DFT results

| formula | system | functional | remark | number of free holes per dopant |
|---|---|---|---|---|
| F-43m phase of InP with Mg-for-In substitution at 6.25% of the In positions (doping level 1.2×10²¹ cm⁻³) | neutral dopants in a periodic supercell, lattice constants fixed at the undoped r2SCAN+rVV10 values, without SOC | LAK on r2SCAN geometries | not checked against measurements | 1 |
| heavily doped Si (Fd-3m) with Ga substituting for 1.85% of the host atoms (9.2×10²⁰ cm⁻³) | non-SOC calculation, ordered array of neutral impurities, host at its undoped r2SCAN lattice constants | r2SCAN | not checked against measurements | 1 |
| InAs (space group F-43m) doped with 6.6×10²⁰ cm⁻³ C occupying 3.7% of the As sublattice | neutral dopants in a periodic supercell, lattice constants fixed at the undoped r2SCAN+rVV10 values, without SOC | LAK on r2SCAN geometries | not checked against measurements | 1 |
| heavily Mg-doped GaN (P6₃mc) at a doping level of 9.2×10²⁰ cm⁻³ (2.08% of Ga replaced) | non-SOC calculation, ordered array of neutral impurities, host at its undoped r2SCAN lattice constants | r2SCAN | not checked against measurements | 1 |
| 2H-WS₂ (P63/mmc) doped on the W site to V/(V + W) = 12.5% (2.3×10²¹ cm⁻³) | bulk layered host at its undoped r2SCAN+rVV10 lattice constants, regularly spaced neutral dopants, without spin-orbit effects | TASK on r2SCAN+rVV10 geometries | not checked against measurements | 1 |
| SiGe (space group F-43m) doped with 7.3×10²⁰ cm⁻³ Ga occupying 3.12% of the Ge sublattice | ordered alloy supercell, periodic charge-neutral doping, pristine r2SCAN lattice constants, SOC not included | r2SCAN | not checked against measurements | 1 |
| InAs (space group F-43m) doped with 2.8×10²⁰ cm⁻³ Cd occupying 1.56% of the In sublattice | neutral dopants in a periodic supercell, lattice constants fixed at the undoped r2SCAN+rVV10 values, without SOC | r2SCAN | not checked against measurements | 1 |
| Ge (Fd-3m) with B on 0.781% of the Ge sites (3.4×10²⁰ cm⁻³) | periodic array of neutral dopants, at the undoped r2SCAN lattice, no spin-orbit coupling, conduction band edge taken at L | LAK on r2SCAN geometries | not checked against measurements | 1 |
| hexagonal MoSe₂ (2H, P63/mmc) with 12.5% Ta occupancy of the Mo site (2.0×10²¹ Ta atoms/cm³) | bulk layered host at its undoped r2SCAN+rVV10 lattice constants, regularly spaced neutral dopants, without spin-orbit effects | LAK on r2SCAN+rVV10 geometries | not checked against measurements | 1 |
| SiGe (F-43m) with Al on 0.926% of the Si sites (2.2×10²⁰ cm⁻³) | ordered alloy, periodic array of neutral dopants, at the undoped r2SCAN lattice, no spin-orbit coupling | r2SCAN | not checked against measurements | 1 |
| Nb-doped 2H-WS₂ (P63/mmc) with 4.17% of W sites substituted (7.7×10²⁰ cm⁻³) | bulk layered host at its undoped r2SCAN+rVV10 lattice constants, regularly spaced neutral dopants, without spin-orbit effects | r2SCAN on r2SCAN+rVV10 geometries | not checked against measurements | 1 |
| Si (Fd-3m) with Al on 0.781% of the Si sites (3.9×10²⁰ cm⁻³) | periodic array of neutral dopants, at the undoped r2SCAN lattice, no spin-orbit coupling | TASK on r2SCAN geometries | not checked against measurements | 1 |
| SiGe (F-43m) with In on 1.56% of the Ge sites (3.7×10²⁰ cm⁻³) | ordered alloy, periodic array of neutral dopants, at the undoped r2SCAN lattice, no spin-orbit coupling | r2SCAN | not checked against measurements | 1 |
| hexagonal WSe₂ (2H, P63/mmc) with 12.5% Ta occupancy of the W site (2.0×10²¹ Ta atoms/cm³) | bulk layered host at its undoped r2SCAN+rVV10 lattice constants, regularly spaced neutral dopants, without spin-orbit effects | LAK on r2SCAN+rVV10 geometries | not checked against measurements | 1 |
| Ge (Fd-3m) with Al on 1.85% of the Ge sites (8.1×10²⁰ cm⁻³) | periodic array of neutral dopants, at the undoped r2SCAN lattice, no spin-orbit coupling, conduction band edge taken at L | TASK on r2SCAN geometries | not checked against measurements | 1 |
| 2H-MoSe2 (P63/mmc) with As on 1% of the Se sites (3.2×10²⁰ cm⁻³) | bulk layered crystal, periodic array of neutral dopants, at the undoped r2SCAN+rVV10 lattice, no spin-orbit coupling | LAK on r2SCAN+rVV10 geometries | not checked against measurements | 1 |